Within PET-OMAD-S (machine-learned potential), Cd4MgSe2Te3 in Imm2, orthorhombic is found to have a lowest ω_opt(Γ) (< 0 if imaginary) of 28.05 1/cm.